Simulation summary

Crystal, Space group, Theory, Remark, Result
Fe6CoPt, P4/mmm, r2SCAN meta-GGA, "metallic, and in good metals electrons carry most of the heat", "ratio of bulk modulus to shear modulus 2.12; speed of sound (longitudinal) 5.69 km s⁻¹; shear sound velocity 3.06 km s⁻¹; v_m 3.42 km s⁻¹; Debye temperature 442 K; κ_ph,min 1.2 W/m-K"
ordered YTe0.8S0.2, I4/mmm, r²SCAN+rVV10, -, mean Bader effective charge Q_B of Y 1.60 e; mean Bader effective charge Q_B of Te -1.54 e; mean Bader effective charge Q_B of S -1.82 e
Ba2In15Bi2, R-3m, r2SCAN meta-GGA, -, ρλ figure of merit along the worst transport axis 21.0 ×10⁻¹⁶ Ω m²
C5H16N2O11S2U, P-1, r²SCAN+rVV10, -, computed min. direct gap 2.44 eV; computed E_g^SOC 2.23 eV
Rh8Pt, I4/mmm, r2SCAN meta-GGA, -, computed E_g^SOC 0.00 eV
SrMn2O4, Pbcm, r²SCAN+U, -, electron effective mass along [001] 2.0 m_0; electron mass parallel to the a-axis 3.7 m_0; effective mass of electrons along the crystallographic b axis 3.8 m_0
La3SbN, P63/mmc, r²SCAN+rVV10, -, total m_s (with SOC) 0.58 μB per formula unit
Cu3Zn2Si, P63/mmc, r2SCAN meta-GGA, -, Zn quadrupolar coupling constant C_Q (absolute value) 7.81 MHz; highest pure quadrupole resonance frequency of zinc 2.34 MHz; V_zz at the Si nucleus -4.42 ×10²¹ V/m²; quadrupole asymmetry parameter for silicon 0.00